Computed values

Hf diffusion along the Σ11 [1-10] symmetric tilt boundary with a (113) boundary plane in fcc Rh; GGA-PBEsol (remark: the same calculation in r2SCAN missed its lab check); sum of migration energy along [1-10] and any defect formation energy 2.67 eV; sum of migration energy along [33-2] and any defect formation energy 3.55 eV; change in diffusion activation energy from bulk to boundary (direction of lowest activation energy) -1.19 eV; E<sub>a</sub>,gb(min) − E<sub>a</sub>,bulk + ΔE<sub>seg</sub> -1.46 eV
Zr grain-boundary diffusion in fcc Cu along the Σ5 (310)[001] symmetric tilt boundary; r²SCAN (remark: this method missed its lab check; may depend on the cell's width); sum of migration energy along [001] and any defect formation energy 2.22 eV; change in diffusion activation energy from bulk to boundary (direction of lowest activation energy) 0.67 eV; E<sub>a</sub>,gb(min) − E<sub>a</sub>,bulk + ΔE<sub>seg</sub> -1.04 eV